Relaxed structures from a DFT study of MgCp2 adsorbed on α-cristobalite SiO2(101) with 4.9 F per nm²

They can include metastable forms and reference structures, such as a clean host or a free molecule. Learned potentials proposed many of the starting structures, and made any amorphous part.

A slab (C10F8H18MgO56Si32), relaxed in r2SCAN+rVV10 with the first 40 atoms held:
125
Lattice="12.8567 0 0 -2.0524 12.6918 0 0 0 29" pbc="T T F"
H 7.08 2.814 5
H 3.353 5.987 5
H -0.375 9.16 5
H 8.755 12.333 5
H 1.73 0.184 5.474
H 10.859 3.357 5.474
H 7.132 6.53 5.474
H 3.405 9.703 5.474
O 5.86 1.102 6.332
O 2.133 4.275 6.332
O 11.262 7.448 6.332
O 7.535 10.621 6.332
Si 6.589 2.542 6.355
Si 2.862 5.715 6.355
Si -0.866 8.888 6.355
Si 8.264 12.061 6.355
Si 2.254 0.294 6.843
O 9.267 0.518 6.773
Si 11.383 3.467 6.843
O 5.539 3.691 6.773
Si 7.656 6.64 6.843
O 1.812 6.864 6.773
Si 3.929 9.813 6.843
O 10.941 10.037 6.773
O 0 2.816 6.898
O 9.129 5.989 6.898
O 5.402 9.162 6.898
O 1.675 12.335 6.898
Si 5.232 0.017 7.345
O 2.383 1.84 7.29
Si 1.505 3.19 7.345
O 11.512 5.013 7.29
Si 10.634 6.363 7.345
O 7.785 8.186 7.29
Si 6.907 9.536 7.345
O 4.058 11.358 7.29
O 7.806 2.577 7.414
O 4.078 5.75 7.414
O 0.351 8.923 7.414
O 9.48 12.096 7.414
Si 9.105 1.719 7.845
Si 5.376 4.891 7.845
Si 1.649 8.064 7.845
Si 10.778 11.238 7.846
O 10.408 2.675 7.865
O 6.68 5.846 7.866
O 2.953 9.019 7.866
O -0.773 12.19 7.865
O 5.263 0.639 8.837
O 1.538 3.823 8.832
O 10.662 6.99 8.835
O 6.935 10.162 8.835
O 8.906 1.13 9.332
O 5.171 4.296 9.33
O 1.444 7.468 9.329
O 10.574 10.652 9.334
Si 4.706 0.351 10.324
O 0.263 2.067 10.275
Si 0.98 3.514 10.315
O 9.368 5.252 10.293
Si 10.106 6.689 10.319
O 5.639 8.431 10.3
Si 6.379 9.867 10.319
O 1.92 11.603 10.311
O 3.659 1.502 10.741
O -0.077 4.657 10.74
O 9.048 7.829 10.745
O 5.332 11.016 10.746
Si 9.517 1.275 10.824
Si 5.776 4.438 10.822
Si 2.047 7.606 10.822
Si -1.676 10.788 10.828
O 10.992 0.631 10.885
O 7.247 3.779 10.889
O 3.521 6.951 10.89
O -0.204 10.131 10.888
O 5.92 5.989 11.249
Si 12.5 0.995 11.316
O 9.644 2.823 11.262
Si 8.755 4.158 11.304
Si 5.03 7.326 11.301
O 2.188 9.156 11.253
Si 1.304 10.498 11.309
O -1.541 12.332 11.275
O 5.917 0.383 11.391
O 2.19 3.558 11.382
O 11.316 6.719 11.384
O 7.593 9.894 11.383
O 8.525 0.485 11.815
Si 3.494 2.712 11.799
O 4.795 3.657 11.83
Si -0.234 5.869 11.795
O 1.066 6.817 11.823
Si 8.898 9.044 11.796
O 10.206 9.974 11.817
Si 5.175 12.233 11.795
F 12.584 1.651 12.738
F 8.787 4.756 12.758
F 5.073 7.913 12.761
F 1.344 11.075 12.771
H 8.325 11.681 13.022
F 3.294 2.13 13.239
F -0.438 5.297 13.238
F 8.692 8.476 13.243
F 4.987 11.658 13.243
C 8.707 12.095 13.942
H 9.309 1.047 14.367
H 10.498 10.833 14.381
C 10.188 0.489 14.655
C 9.846 11.647 14.661
H 6.066 9.197 14.815
C 10.971 0.709 15.814
C 6.396 9.564 15.775
C 9.973 12.454 15.818
Mg 7.952 11.27 15.965
H 8.149 8.263 16.229
H 4.934 11.189 16.213
C 7.496 9.071 16.523
C 5.798 10.616 16.515
H 10.804 1.476 16.555
H 10.751 12.373 16.563
C 7.579 9.82 17.725
C 6.529 10.775 17.721
H 8.301 9.675 18.515
H 6.313 11.485 18.506

A slab (C10F8H18MgO56Si32), relaxed in r2SCAN+rVV10 with the first 40 atoms held:
125
Lattice="12.8567 0 0 -2.0524 12.6918 0 0 0 29" pbc="T T F"
H 7.08 2.814 5
H 3.353 5.987 5
H -0.375 9.16 5
H 8.755 12.333 5
H 1.73 0.184 5.474
H 10.859 3.357 5.474
H 7.132 6.53 5.474
H 3.405 9.703 5.474
O 5.86 1.102 6.332
O 2.133 4.275 6.332
O 11.262 7.448 6.332
O 7.535 10.621 6.332
Si 6.589 2.542 6.355
Si 2.862 5.715 6.355
Si -0.866 8.888 6.355
Si 8.264 12.061 6.355
Si 2.254 0.294 6.843
O 9.267 0.518 6.773
Si 11.383 3.467 6.843
O 5.539 3.691 6.773
Si 7.656 6.64 6.843
O 1.812 6.864 6.773
Si 3.929 9.813 6.843
O 10.941 10.037 6.773
O 0 2.816 6.898
O 9.129 5.989 6.898
O 5.402 9.162 6.898
O 1.675 12.335 6.898
Si 5.232 0.017 7.345
O 2.383 1.84 7.29
Si 1.505 3.19 7.345
O 11.512 5.013 7.29
Si 10.634 6.363 7.345
O 7.785 8.186 7.29
Si 6.907 9.536 7.345
O 4.058 11.358 7.29
O 7.806 2.577 7.414
O 4.078 5.75 7.414
O 0.351 8.923 7.414
O 9.48 12.096 7.414
Si 9.104 1.719 7.845
Si 5.376 4.891 7.846
Si 1.649 8.064 7.845
Si 10.778 11.238 7.846
O 10.409 2.672 7.866
O 6.68 5.846 7.866
O 2.953 9.019 7.866
O -0.774 12.192 7.866
O 5.261 0.646 8.833
O 1.539 3.819 8.834
O 10.671 6.995 8.831
O 6.936 10.158 8.838
O 8.898 1.135 9.334
O 5.171 4.296 9.33
O 1.445 7.469 9.329
O 10.572 10.652 9.332
Si 4.712 0.355 10.321
O 0.266 2.065 10.285
Si 0.983 3.516 10.316
O 9.369 5.247 10.263
Si 10.1 6.69 10.309
O 5.637 8.435 10.312
Si 6.389 9.866 10.328
O 1.939 11.601 10.312
O 3.657 1.498 10.743
O -0.079 4.654 10.737
O 9.041 7.829 10.726
Si 9.508 1.281 10.825
Si 5.778 4.44 10.823
Si 2.046 7.604 10.824
Si -1.677 10.771 10.826
O 5.344 11.021 10.751
O 10.98 0.626 10.881
O 7.249 3.78 10.889
O 3.519 6.948 10.892
O -0.194 10.137 10.87
Si 12.492 0.983 11.299
O 9.644 2.827 11.267
Si 8.757 4.17 11.293
O 5.917 5.99 11.25
Si 5.027 7.327 11.309
O 2.189 9.154 11.259
Si 1.31 10.499 11.306
O -1.557 12.319 11.282
O 5.932 0.403 11.376
O 2.19 3.557 11.385
O 11.307 6.71 11.381
O 7.602 9.891 11.391
O 8.533 0.486 11.829
Si 3.497 2.711 11.798
O 4.797 3.654 11.829
Si -0.242 5.868 11.791
O 1.059 6.814 11.82
Si 8.901 9.028 11.806
O 10.222 9.943 11.812
Si 5.177 12.24 11.795
F 12.535 1.608 12.743
F 8.802 4.795 12.732
F 5.061 7.908 12.77
F 1.339 11.082 12.766
H 8.571 11.847 13.068
F 3.291 2.129 13.239
F -0.442 5.281 13.23
F 8.698 8.409 13.226
F 4.952 11.674 13.24
H 8.114 2.185 14.054
C 8.698 11.653 14.123
H 10.605 3.204 14.234
H 10.762 12.402 14.545
H 6.75 10.716 14.681
C 9.848 11.949 14.9
C 8.708 2.267 14.953
C 10.018 2.801 15.046
C 7.728 11.065 14.975
Mg 10.129 0.561 15.666
C 9.583 11.553 16.234
C 8.3 1.869 16.251
C 8.275 11.007 16.28
C 10.421 2.734 16.403
H 7.346 1.433 16.511
H 11.363 3.08 16.801
C 9.359 2.159 17.149
H 10.265 11.638 17.067
H 7.788 10.599 17.153
H 9.35 1.99 18.216

A slab (C10F8H18MgO56Si32), relaxed in r2SCAN+rVV10 with the first 40 atoms held:
125
Lattice="12.8567 0 0 -2.0524 12.6918 0 0 0 29" pbc="T T F"
H 7.08 2.814 5
H 3.353 5.987 5
H -0.375 9.16 5
H 8.755 12.333 5
H 1.73 0.184 5.474
H 10.859 3.357 5.474
H 7.132 6.53 5.474
H 3.405 9.703 5.474
O 5.86 1.102 6.332
O 2.133 4.275 6.332
O 11.262 7.448 6.332
O 7.535 10.621 6.332
Si 6.589 2.542 6.355
Si 2.862 5.715 6.355
Si -0.866 8.888 6.355
Si 8.264 12.061 6.355
Si 2.254 0.294 6.843
O 9.267 0.518 6.773
Si 11.383 3.467 6.843
O 5.539 3.691 6.773
Si 7.656 6.64 6.843
O 1.812 6.864 6.773
Si 3.929 9.813 6.843
O 10.941 10.037 6.773
O 0 2.816 6.898
O 9.129 5.989 6.898
O 5.402 9.162 6.898
O 1.675 12.335 6.898
Si 5.232 0.017 7.345
O 2.383 1.84 7.29
Si 1.505 3.19 7.345
O 11.512 5.013 7.29
Si 10.634 6.363 7.345
O 7.785 8.186 7.29
Si 6.907 9.536 7.345
O 4.058 11.358 7.29
O 7.806 2.577 7.414
O 4.078 5.75 7.414
O 0.351 8.923 7.414
O 9.48 12.096 7.414
Si 9.104 1.718 7.845
Si 5.376 4.891 7.846
Si 1.649 8.066 7.843
Si 10.778 11.237 7.846
O 10.408 2.673 7.866
O 6.68 5.846 7.866
O 2.954 9.019 7.866
O -0.774 12.192 7.866
O 5.267 0.647 8.832
O 1.536 3.815 8.836
O 10.661 6.995 8.831
O 6.941 10.168 8.833
O 8.902 1.123 9.33
O 5.172 4.302 9.333
O 1.442 7.476 9.329
O 10.577 10.644 9.332
Si 4.701 0.357 10.315
O 0.243 2.09 10.308
Si 0.984 3.526 10.325
O 9.383 5.267 10.313
Si 10.11 6.71 10.319
O 5.659 8.432 10.293
Si 6.385 9.876 10.318
O 1.915 11.608 10.287
O 3.65 1.508 10.723
O -0.072 4.674 10.741
O 9.057 7.856 10.739
O 5.33 11.022 10.736
Si 9.506 1.268 10.824
Si 5.779 4.437 10.826
Si 2.055 7.62 10.817
Si -1.675 10.789 10.826
O 10.978 0.612 10.894
O 7.257 3.792 10.883
O 3.529 6.969 10.874
O -0.203 10.131 10.894
O 9.648 2.82 11.249
Si 12.487 0.986 11.309
Si 8.764 4.16 11.307
O 5.913 5.989 11.26
Si 5.038 7.335 11.297
O 2.19 9.168 11.256
Si 1.307 10.512 11.3
O -1.534 12.34 11.251
O 5.911 0.386 11.383
O 2.193 3.562 11.393
O 11.332 6.757 11.372
O 7.594 9.915 11.386
O 8.519 0.485 11.826
Si 3.498 2.705 11.803
O 4.807 3.637 11.824
Si -0.232 5.893 11.786
O 1.081 6.819 11.816
Si 8.898 9.065 11.799
O 10.201 10.005 11.831
Si 5.166 12.233 11.793
F 5.072 7.94 12.748
F 12.527 1.572 12.768
F 8.802 4.739 12.769
F 1.359 11.114 12.751
F 3.294 2.084 13.223
F -0.463 5.323 13.228
H 3.17 5.678 13.177
F 8.69 8.478 13.236
F 4.961 11.646 13.232
H 0.126 8.49 13.714
C 3.147 5.507 14.243
H 1.444 4.078 14.475
C 0.396 8.446 14.76
C 2.229 4.665 14.925
H 2.173 9.793 14.879
H 4.831 6.762 15.001
C 4.022 6.077 15.205
C 1.473 9.136 15.373
Mg 1.866 6.85 15.634
H 11.691 7.099 15.613
C -0.293 7.718 15.763
C 2.537 4.718 16.306
C 3.642 5.589 16.479
C 1.448 8.835 16.758
C 0.358 7.96 16.999
H 2.026 4.177 17.089
H 4.116 5.835 17.418
H 2.136 9.214 17.499
H 0.068 7.558 17.959

A slab (C10F8H18MgO56Si32), relaxed in r2SCAN+rVV10 with the first 40 atoms held:
125
Lattice="12.8567 0 0 -2.0524 12.6918 0 0 0 29" pbc="T T F"
H 7.08 2.814 5
H 3.353 5.987 5
H -0.375 9.16 5
H 8.755 12.333 5
H 1.73 0.184 5.474
H 10.859 3.357 5.474
H 7.132 6.53 5.474
H 3.405 9.703 5.474
O 5.86 1.102 6.332
O 2.133 4.275 6.332
O 11.262 7.448 6.332
O 7.535 10.621 6.332
Si 6.589 2.542 6.355
Si 2.862 5.715 6.355
Si -0.866 8.888 6.355
Si 8.264 12.061 6.355
Si 2.254 0.294 6.843
O 9.267 0.518 6.773
Si 11.383 3.467 6.843
O 5.539 3.691 6.773
Si 7.656 6.64 6.843
O 1.812 6.864 6.773
Si 3.929 9.813 6.843
O 10.941 10.037 6.773
O 0 2.816 6.898
O 9.129 5.989 6.898
O 5.402 9.162 6.898
O 1.675 12.335 6.898
Si 5.232 0.017 7.345
O 2.383 1.84 7.29
Si 1.505 3.19 7.345
O 11.512 5.013 7.29
Si 10.634 6.363 7.345
O 7.785 8.186 7.29
Si 6.907 9.536 7.345
O 4.058 11.358 7.29
O 7.806 2.577 7.414
O 4.078 5.75 7.414
O 0.351 8.923 7.414
O 9.48 12.096 7.414
Si 9.104 1.718 7.846
Si 5.377 4.893 7.842
Si 1.649 8.064 7.846
Si 10.778 11.237 7.845
O 10.407 2.673 7.865
O 6.68 5.847 7.866
O 2.953 9.019 7.865
O -0.775 12.192 7.865
O 5.273 0.642 8.834
O 1.531 3.819 8.834
O 10.665 6.992 8.834
O 6.932 10.165 8.834
O 8.902 1.126 9.332
O 5.174 4.3 9.327
O 1.448 7.472 9.332
O 10.576 10.643 9.33
Si 4.69 0.366 10.312
O 0.202 2.119 10.306
Si 0.956 3.548 10.316
O 9.342 5.291 10.304
Si 10.095 6.722 10.318
O 5.614 8.46 10.306
Si 6.361 9.895 10.319
O 1.888 11.626 10.296
O 3.638 1.53 10.688
O -0.078 4.716 10.72
O 9.055 7.888 10.718
O 5.322 11.061 10.722
Si 9.491 1.285 10.831
Si 5.767 4.455 10.822
Si 2.04 7.63 10.83
Si -1.687 10.805 10.826
O 10.96 0.622 10.921
O 7.238 3.799 10.911
O 3.509 6.968 10.917
O -0.218 10.142 10.914
O 9.64 2.842 11.235
O 5.904 6.007 11.246
O 2.186 9.185 11.239
O -1.541 12.362 11.23
Si 12.473 1.003 11.311
Si 8.751 4.178 11.307
Si 5.021 7.349 11.312
Si 1.295 10.521 11.308
O 5.882 0.4 11.4
O 2.164 3.574 11.387
O 11.297 6.75 11.393
O 7.568 9.923 11.389
O 8.492 0.52 11.831
Si 3.474 2.72 11.766
O 4.772 3.664 11.808
Si -0.247 5.909 11.797
O 1.046 6.862 11.835
Si 8.882 9.084 11.79
O 10.174 10.041 11.832
Si 5.149 12.255 11.801
F 12.542 1.578 12.773
F 8.808 4.763 12.766
F 5.087 7.933 12.77
F 1.355 11.109 12.764
F 3.269 2.092 13.189
F -0.448 5.303 13.226
F 8.684 8.482 13.223
F 4.951 11.64 13.226
H 6.707 2.64 13.338
H 3.511 5.407 13.476
C 6.62 2.566 14.412
C 3.585 5.303 14.549
H 5.138 0.915 14.674
H 2.056 3.739 15.004
C 5.791 1.654 15.115
H 8.044 4.122 15.145
H 5.133 6.815 15.093
C 7.326 3.346 15.365
C 2.808 4.43 15.354
C 4.434 6.053 15.403
Mg 5.052 3.811 15.604
C 5.983 1.872 16.501
C 6.929 2.917 16.655
C 3.178 4.642 16.705
C 4.181 5.644 16.735
H 5.501 1.329 17.3
H 7.29 3.313 17.593
H 2.759 4.137 17.563
H 4.663 6.034 17.619

A slab (C10F8H18MgO56Si32), relaxed in r2SCAN+rVV10 with the first 40 atoms held:
125
Lattice="12.8567 0 0 -2.0524 12.6918 0 0 0 29" pbc="T T F"
H 7.08 2.814 5
H 3.353 5.987 5
H -0.375 9.16 5
H 8.755 12.333 5
H 1.73 0.184 5.474
H 10.859 3.357 5.474
H 7.132 6.53 5.474
H 3.405 9.703 5.474
O 5.86 1.102 6.332
O 2.133 4.275 6.332
O 11.262 7.448 6.332
O 7.535 10.621 6.332
Si 6.589 2.542 6.355
Si 2.862 5.715 6.355
Si -0.866 8.888 6.355
Si 8.264 12.061 6.355
Si 2.254 0.294 6.843
O 9.267 0.518 6.773
Si 11.383 3.467 6.843
O 5.539 3.691 6.773
Si 7.656 6.64 6.843
O 1.812 6.864 6.773
Si 3.929 9.813 6.843
O 10.941 10.037 6.773
O 0 2.816 6.898
O 9.129 5.989 6.898
O 5.402 9.162 6.898
O 1.675 12.335 6.898
Si 5.232 0.017 7.345
O 2.383 1.84 7.29
Si 1.505 3.19 7.345
O 11.512 5.013 7.29
Si 10.634 6.363 7.345
O 7.785 8.186 7.29
Si 6.907 9.536 7.345
O 4.058 11.358 7.29
O 7.806 2.577 7.414
O 4.078 5.75 7.414
O 0.351 8.923 7.414
O 9.48 12.096 7.414
Si 9.104 1.719 7.845
Si 5.376 4.891 7.846
Si 1.649 8.064 7.845
Si 10.778 11.238 7.845
O 10.409 2.672 7.866
O 6.68 5.846 7.866
O 2.953 9.019 7.866
O -0.774 12.192 7.866
O 5.263 0.646 8.833
O 1.542 3.823 8.832
O 10.671 6.994 8.831
O 6.937 10.158 8.838
O 8.897 1.135 9.334
O 5.174 4.295 9.331
O 1.446 7.469 9.33
O 10.572 10.65 9.331
Si 4.72 0.353 10.323
O 0.277 2.062 10.278
Si 0.988 3.515 10.315
O 9.377 5.243 10.265
Si 10.104 6.688 10.31
O 5.645 8.432 10.313
Si 6.395 9.864 10.329
O 1.949 11.598 10.317
O 3.663 1.493 10.749
O -0.076 4.648 10.741
O 9.042 7.823 10.731
Si 9.514 1.277 10.822
Si 5.782 4.438 10.823
Si 2.05 7.602 10.824
Si -1.671 10.767 10.823
O 5.348 11.016 10.755
O 10.989 0.626 10.87
O 7.254 3.78 10.889
O 3.524 6.948 10.889
O -0.188 10.136 10.861
Si 12.5 0.981 11.291
O 9.649 2.823 11.267
Si 8.763 4.166 11.293
O 5.92 5.988 11.252
Si 5.032 7.325 11.309
O 2.192 9.151 11.263
Si 1.314 10.496 11.306
O -1.552 12.315 11.28
O 5.942 0.402 11.376
O 2.197 3.556 11.382
O 11.313 6.709 11.38
O 7.61 9.892 11.39
O 8.546 0.478 11.829
Si 3.501 2.709 11.8
O 4.803 3.651 11.829
Si -0.237 5.865 11.792
O 1.065 6.809 11.82
Si 8.907 9.026 11.807
O 10.232 9.934 11.809
Si 5.186 12.237 11.797
F 12.542 1.609 12.734
F 8.81 4.787 12.735
F 5.064 7.906 12.769
F 1.334 11.079 12.766
H 8.607 11.857 13.05
F 3.29 2.132 13.241
F -0.439 5.281 13.232
F 8.702 8.412 13.229
F 4.964 11.675 13.244
H 8.192 2.166 14.082
C 8.762 11.651 14.099
H 10.672 3.215 14.258
H 10.837 12.39 14.477
H 6.823 10.72 14.697
C 9.931 11.937 14.85
C 8.791 2.246 14.977
C 7.81 11.059 14.97
C 10.096 2.793 15.067
Mg 10.235 0.547 15.666
C 9.698 11.53 16.186
C 8.395 1.83 16.273
C 8.389 10.988 16.26
C 10.507 2.716 16.422
H 7.449 1.381 16.535
H 11.447 3.072 16.817
H 10.401 11.606 17.002
H 7.922 10.576 17.141
C 9.456 2.122 17.168
H 9.453 1.942 18.233

A slab (C10F8H18MgO56Si32), relaxed in r2SCAN+rVV10 with the first 40 atoms held:
125
Lattice="12.8567 0 0 -2.0524 12.6918 0 0 0 29" pbc="T T F"
H 7.08 2.814 5
H 3.353 5.987 5
H -0.375 9.16 5
H 8.755 12.333 5
H 1.73 0.184 5.474
H 10.859 3.357 5.474
H 7.132 6.53 5.474
H 3.405 9.703 5.474
O 5.86 1.102 6.332
O 2.133 4.275 6.332
O 11.262 7.448 6.332
O 7.535 10.621 6.332
Si 6.589 2.542 6.355
Si 2.862 5.715 6.355
Si -0.866 8.888 6.355
Si 8.264 12.061 6.355
Si 2.254 0.294 6.843
O 9.267 0.518 6.773
Si 11.383 3.467 6.843
O 5.539 3.691 6.773
Si 7.656 6.64 6.843
O 1.812 6.864 6.773
Si 3.929 9.813 6.843
O 10.941 10.037 6.773
O 0 2.816 6.898
O 9.129 5.989 6.898
O 5.402 9.162 6.898
O 1.675 12.335 6.898
Si 5.232 0.017 7.345
O 2.383 1.84 7.29
Si 1.505 3.19 7.345
O 11.512 5.013 7.29
Si 10.634 6.363 7.345
O 7.785 8.186 7.29
Si 6.907 9.536 7.345
O 4.058 11.358 7.29
O 7.806 2.577 7.414
O 4.078 5.75 7.414
O 0.351 8.923 7.414
O 9.48 12.096 7.414
Si 9.104 1.719 7.844
Si 5.376 4.891 7.846
Si 1.649 8.064 7.845
Si 10.778 11.238 7.846
O 10.409 2.672 7.866
O 6.68 5.846 7.866
O 2.953 9.019 7.866
O -0.774 12.192 7.865
O 5.261 0.647 8.832
O 1.538 3.819 8.834
O 10.671 6.992 8.832
O 6.936 10.159 8.838
O 8.895 1.132 9.33
O 5.175 4.296 9.332
O 1.447 7.469 9.33
O 10.574 10.65 9.332
Si 4.711 0.357 10.32
O 0.263 2.073 10.292
Si 0.983 3.521 10.318
O 9.37 5.251 10.276
Si 10.101 6.694 10.311
O 5.639 8.433 10.308
Si 6.388 9.865 10.328
O 1.934 11.605 10.312
O 3.657 1.502 10.742
O -0.076 4.663 10.738
O 9.044 7.838 10.719
Si 9.508 1.275 10.819
Si 5.78 4.44 10.825
Si 2.048 7.608 10.825
Si -1.677 10.774 10.828
O 5.338 11.016 10.752
O 10.981 0.62 10.871
O 7.251 3.781 10.895
O 3.52 6.951 10.896
O -0.195 10.137 10.877
Si 12.49 0.983 11.298
O 9.645 2.821 11.261
Si 8.761 4.165 11.298
O 5.918 5.991 11.252
Si 5.029 7.328 11.309
O 2.191 9.158 11.255
Si 1.311 10.502 11.306
O -1.553 12.323 11.277
O 5.931 0.403 11.375
O 2.192 3.561 11.386
O 11.308 6.719 11.382
O 7.598 9.892 11.393
O 8.535 0.479 11.822
Si 3.497 2.713 11.799
O 4.798 3.655 11.83
Si -0.24 5.876 11.793
O 1.06 6.822 11.823
Si 8.901 9.032 11.803
O 10.217 9.953 11.815
Si 5.175 12.238 11.794
F 12.519 1.599 12.746
F 8.813 4.775 12.745
F 5.068 7.914 12.768
F 1.345 11.084 12.766
H 8.591 11.907 13.074
F 3.29 2.13 13.238
F -0.442 5.291 13.232
F 8.701 8.402 13.219
F 4.949 11.677 13.24
H 7.925 2.104 13.931
C 8.667 11.687 14.128
H 6.803 10.516 14.516
H 10.27 3.259 14.58
H 10.596 12.645 14.722
C 8.375 2.124 14.913
C 7.713 10.961 14.889
C 9.72 12.077 14.996
C 9.61 2.732 15.254
Mg 9.815 0.45 15.673
C 7.817 1.564 16.09
H 6.875 1.041 16.159
C 8.175 10.909 16.226
C 9.412 11.598 16.293
C 9.815 2.549 16.644
H 7.678 10.414 17.048
C 8.708 1.828 17.162
H 10.66 2.911 17.213
H 10.021 11.726 17.175
H 8.559 1.545 18.193
